Task: estimate the r²SCAN result for the (10-10) surface of Be2AlPSe2 (space group P63mc).
Answer: specific surface energy 0.51 J/m2

Task: estimate the r²SCAN result for a (0001)-oriented surface of rhombohedral HgGa<sub>4</sub>P<sub>4</sub>Se (space group R3m) (remark: may be polar).
Answer: specific surface energy 0.77 J/m2

Task: estimate the r²SCAN result for a (11-20)-oriented surface of hexagonal TaCuSi (space group P-62m).
Answer: specific surface energy 2.18 J/m2

Q: What does r²SCAN give for a (111)-oriented surface of orthorhombic Ca<sub>3</sub>ReN<sub>3</sub> (space group Cmcm)?
A: The specific surface energy is 1.16 J/m2.

Q: What does GGA-PBEsol give for a (210)-oriented surface of cubic In<sub>7</sub>Si<sub>2</sub>O<sub>8</sub> (space group Fm-3m) (remark: perhaps lowered by a distortion)?
A: The specific surface energy is 0.20 J/m2.

Q: What does r²SCAN give for a (111)-oriented surface of tetragonal ordered Li<sub>2</sub>Mg<sub>0.75</sub>Cd<sub>0.25</sub>SiTe<sub>4</sub> (space group P-4)?
A: The specific surface energy is 0.34 J/m2.

Task: estimate the r²SCAN result for a (111)-oriented surface of tetragonal BeAl<sub>2</sub>GeN<sub>4</sub> (space group I-42m) (remark: may be polar).
Answer: specific surface energy 2.96 J/m2

Q: What does r²SCAN give for a (010)-oriented surface of orthorhombic Ti<sub>7</sub>GeO<sub>16</sub> (space group Pmmm)?
A: The specific surface energy is 0.95 J/m2.

Q: What does r²SCAN give for a (001)-oriented surface of orthorhombic ScSbO<sub>3</sub> (space group Pnma)?
A: The specific surface energy is 0.24 J/m2.

Q: What does r2SCAN+rVV10 give for the (100) surface of Mg5Pd5Sb (space group Pmm2)?
A: The specific surface energy is 1.20 J/m2.

Q: What does r²SCAN give for the (111) surface of HfCu4Si2 (space group P42/mnm)?
A: The specific surface energy is 1.83 J/m2.

Task: estimate the r2SCAN+rVV10 result for a (310)-oriented surface of tetragonal CaY<sub>4</sub>BiSe<sub>4</sub> (space group I4/m).
Answer: specific surface energy 0.66 J/m2

Task: estimate the r2SCAN+rVV10 result for a (101)-oriented surface of orthorhombic Rb<sub>3</sub>Cu<sub>5</sub>Se<sub>5</sub> (space group C222<sub>1</sub>).
Answer: specific surface energy 0.30 J/m2

Task: estimate the r2SCAN+rVV10 result for a (110)-oriented surface of tetragonal CuHgZnAlS<sub>4</sub> (space group I-4).
Answer: specific surface energy 1.00 J/m2

Task: estimate the r²SCAN result for a (110)-oriented surface of cubic TiMnFeSi (space group F-43m).
Answer: specific surface energy 2.01 J/m2

Task: estimate the r²SCAN result for a (100)-oriented surface of monoclinic MnFeNi<sub>2</sub>B<sub>4</sub> (space group Pm).
Answer: specific surface energy 2.26 J/m2

Task: estimate the r²SCAN result for a (100)-oriented surface of cubic Ti<sub>3</sub>GaC<sub>4</sub> (space group Pm-3m).
Answer: specific surface energy 1.47 J/m2

Q: What does r²SCAN give for a (104)-oriented surface of tetragonal GaSiSb (space group P4<sub>1</sub>2<sub>1</sub>2)?
A: The specific surface energy is 0.81 J/m2.

Task: estimate the r²SCAN result for the (11-1) surface of GaRuO4 (space group P21/c).
Answer: specific surface energy 1.01 J/m2

Task: estimate the r²SCAN result for a (101)-oriented surface of tetragonal Hf<sub>2</sub>Ni<sub>2</sub>Sn (space group P4<sub>2</sub>/mnm) (another termination, nonmagnetic calculation).
Answer: specific surface energy 1.81 J/m2

Q: What does r2SCAN+rVV10 give for the (11-20) surface of SbAsTe2Se (space group P3m1)?
A: The specific surface energy is 0.47 J/m2.

Q: What does r²SCAN give for the (011) surface of Sr3CaY2MgSn5O18 (space group P21/m)?
A: The specific surface energy is 0.99 J/m2.

Task: estimate the r²SCAN result for a (301)-oriented surface of tetragonal Co<sub>8</sub>Pt (space group I4/mmm).
Answer: specific surface energy 2.18 J/m2

Task: estimate the r2SCAN+rVV10 result for a (100)-oriented surface of monoclinic ZrTe<sub>2</sub>Br<sub>5</sub> (space group C2/m).
Answer: specific surface energy 0.13 J/m2